Simulation summary

trigonal Al3Ga3N4P2 (P3m1) (-3% uniaxial strain along [11-20]) was studied in DFT (r2SCAN), where its density of electronic states g(E) within roughly 0.4 eV on either side of the Fermi level equals 0.056 states/eV per atom, its strain energy equals 8.526 meV per atom and its σ_uniaxial (tensile > 0) equals -6.740 GPa.
tetragonal Sn2AuPt9 (P4/mmm) (+3% biaxial strain in the (001) plane, other dimensions held) was studied in HSEsol, where its density of electronic states g(E) within roughly 0.4 eV on either side of the Fermi level equals 0.653 states/eV per atom, its strain energy equals 41.43 meV per atom and its mean in-plane stress (negative in compression) equals 13.00 GPa.
TiCr2AlC2 (P63/mmc) was studied in DFT-PBEsol, where its density of electronic states g(E) within roughly 0.4 eV on either side of the Fermi level equals 0.673 states/eV per atom, its degree of spin polarisation around E_F equals 15.03 % and its highest spin moment of any atom equals 0.644 Bohr magnetons.
Within r2SCAN-L, tetragonal Sn13C (I-4m2) (at 4 GPa) is found to have a density of electronic states g(E) within roughly 0.4 eV on either side of the Fermi level of 0.183 states/eV per atom.